Compound & Case & Functional & Remark & Energy relative to the preferred form with site symmetry mm2 [eV] & Mean NN distance d$_{NN}$ of Hf [Å] & off-centre displacement of hafnium [Å] & Spin magnetic moment per dopant atom [μ_B] \\
\hline
2H-MoTe$_{2}$ (P63/mmc) with a substitutional Hf_Mo density of 5.4×10²⁰ cm⁻³ (4.17% of the Mo sublattice) & bulk layered crystal, periodic array of neutral dopants, at the undoped r2SCAN+rVV10 lattice, a competing form, site symmetry -6m2 & r2SCAN+rVV10 & not checked against measurements & 0.06 & 2.821 & 0.00 & 1.96 \\